DFT results

Mo((CH3)3CN)2(N(CH3)2)(NH3) adsorbed on Mo/N-terminated β-Mo2N(001); optB88-vdW//rev-vdW-DF2 (remark: the same calculation in rev-vdW-DF2 missed its lab check; the program warned about an electronic state; some starts fell apart, so it may be short-lived); formation energy (against Mo(s), CH4(g), NH3(g) and H2(g)): 3.03 eV
single N-for-O substitution in an amorphous oxide with cation composition In:Ga:Zn = 4:2:3, at an O site originally bonded to Ga at 1.80 Å, Zn at 1.89 Å, In at 2.14 Å, Fermi level at the conduction band minimum, against ½N2 and ½O2; DD-PBE0 (remark: a learned potential made the glass; not checked against measurements, and a related check on crystals missed; a single hole may be bound too weakly; one site in one model); formation energy (charge 0): 4.90 eV
SiHN(CH3)2 adsorbed on tetragonal MoSi2(110) with mixed Mo/Si termination; rev-vdW-DF2 (remark: this method missed its lab check); formation energy (against CH4(g), NH3(g), SiH4(g) and H2(g)): 0.21 eV
Mo(110) with adsorbed SiFCH3; rev-vdW-DF2 (remark: this method missed its lab check); formation energy (against CH4(g), SiH4(g), HF(g) and H2(g)): -2.10 eV
interstitial-type H defect near the boundary of non-crystalline HfO2 on non-crystalline SiO2, 4.0 Å into the amorphous SiO2 from interface 2, bonded to 1 O at charge +1, bonded to 1 Si at charge -1, Fermi level at the VBM of amorphous HfO2, against H2 molecules; HSE06 (remark: one site in one model; not checked against measurements); formation energy (charge 0): 2.27 eV
F_i in a-In-Ga-Zn-O (In:Ga:Zn = 2:2:1), at a site where it rests at charge -1 as a fluoride ion, with F bonded to In at 2.19 Å, In at 2.25 Å, In at 2.56 Å, Fermi level at the conduction band minimum, against ½F2; r2SCAN (remark: a learned potential made the glass; not checked against measurements; one site in one model; includes a lasting rearrangement of the glass); formation energy (charge -1): -3.36 eV
N on O's site in amorphous InGaZnO4, at an O site originally bonded to Ga at 1.93 Å, Zn at 1.95 Å, Ga at 1.97 Å, Fermi level at the conduction band minimum, against ½N2 and ½O2; HISS (remark: a learned potential made the glass; not checked against measurements, and a related check on crystals missed; one site in one model); formation energy (charge -1): 3.90 eV
N-for-O substitution in amorphous In-Zn oxide with 5 In to every 1 Zn, at an O site originally bonded to Zn at 2.07 Å, In at 2.16 Å, In at 2.19 Å, In at 2.33 Å, Fermi level at the conduction band minimum, against ½N2 and ½O2; HSE06 (remark: a learned potential made the glass; not checked against measurements, and a related check on crystals missed; one site in one model; includes a lasting rearrangement of the glass); formation energy (charge +1): 4.89 eV
CH3NCH adsorbed on the Si-terminated NbSi2(10-12) surface; RPBE//rev-vdW-DF2 (remark: the same calculation in rev-vdW-DF2 missed its lab check); formation energy (against CH4(g), NH3(g) and H2(g)): 2.75 eV
CH3NCH adsorbate on Ru/Si-terminated RuSi(110) in the CsCl structure; r2SCAN+rVV10//rev-vdW-DF2 (remark: the same calculation in rev-vdW-DF2 missed its lab check); formation energy (against CH4(g), NH3(g) and H2(g)): 2.54 eV
single water molecule incorporated molecularly or as two hydroxyl groups in amorphous indium gallium zinc oxide (In:Ga:Zn = 3:1:1), mean over sites beside voids, Fermi level at the conduction band minimum, against water vapour; r2SCAN (remark: a learned potential made the glass; not checked against measurements, and a related check on crystals missed; without dispersion); formation energy (charge 0, as two hydroxyls): -1.17 eV; formation energy (charge 0, as a whole molecule): -0.74 eV
Ru(0001) with adsorbed CH2C(C)C; optB88-vdW//rev-vdW-DF2 (remark: the same calculation in rev-vdW-DF2 missed its lab check); formation energy (against CH4(g) and H2(g)): 4.93 eV
Rh(cyclo[CCHCHCHCH])(CO)2* on the Rh(211) surface; r2SCAN+rVV10//rev-vdW-DF2 (remark: the same calculation in rev-vdW-DF2 missed its lab check; the slab's lower magnetic state isn't used); formation energy (against Rh(s), CH4(g), H2O(g) and H2(g)): 6.82 eV
acac adsorbed on Al/Ni-terminated NiAl(110) precovered with 6.4 O per nm², 0.94 nm² cell, acac: acetylacetonate; RPBE//rev-vdW-DF2 (remark: the same calculation in rev-vdW-DF2 missed its lab check on clean surfaces; the search may have missed a lower arrangement of the layer); formation energy (against CH4(g), H2O(g) and H2(g)): 5.74 eV; change in adsorption energy from the clean surface (positive if weaker): -0.08 eV
interstitial H near the interface of amorphous Al2O3 on amorphous In3GaZn2O8, 3.2 Å into the amorphous Al2O3 from interface 1, bonded to 1 O at charge +1, bonded to 2 Al + 1 Zn at charge -1, Fermi level at the VBM of amorphous In3GaZn2O8, against H2 molecules; HISS (remark: one site in one model; its depth differs with its charge; not checked against measurements); formation energy (charge -1): 5.42 eV
CH3C(CH)CH3 adsorbed on the Al-terminated Al3Ti(110) surface; r2SCAN+rVV10//rev-vdW-DF2 (remark: the same calculation in rev-vdW-DF2 missed its lab check); formation energy (against CH4(g) and H2(g)): 3.41 eV